Calculated properties

[DFT (r2SCAN)] Sc4PtAl3 (space group P4/mmm): interband ε2 (3 eV) = 12, interband ε2 (5 eV) = 9.2
[DFT (r2SCAN)] cubic intermetallic Zr7In (space group Fm-3m, No. 225): interband ε2 (0.5 eV) = 122, interband ε2 (0.75 eV) = 65, interband ε2 (1 eV) = 42, interband ε2 (1.25 eV) = 32, interband ε2 (1.5 eV) = 27, interband ε2 (2 eV) = 13
[DFT (r2SCAN)] tetragonal intermetallic La5PdIn4 (space group P4/mmm, No. 123): interband ε2 (3 eV) = 9.7, interband ε2 (5 eV) = 7.5
[DFT (r2SCAN)] tetragonal intermetallic ScRh4In3 (space group I4/mmm, No. 139): interband ε2 (3 eV) = 13, interband ε2 (5 eV) = 10
[DFT (r2SCAN)] hexagonal Ti2BiAs (titanium bismuth arsenide) (space group P63/mmc, No. 194): interband ε2 (0.5 eV) = 57, interband ε2 (0.75 eV) = 44, interband ε2 (1 eV) = 33, interband ε2 (1.25 eV) = 25, interband ε2 (1.5 eV) = 20, interband ε2 (2 eV) = 16
[DFT (r2SCAN)] D019 Mg3Cd: interband ε2 (3 eV) = 4.2, interband ε2 (5 eV) = 0.67
[DFT (r2SCAN)] Tb4Ir7Ge6 (space group Im-3m): interband ε2 (3 eV) = 18, interband ε2 (5 eV) = 11
[DFT (r2SCAN)] L21 Ni2TaGa: interband ε2 (0.5 eV) = 23, interband ε2 (0.75 eV) = 29, interband ε2 (1 eV) = 27, interband ε2 (1.25 eV) = 21, interband ε2 (1.5 eV) = 15, interband ε2 (2 eV) = 12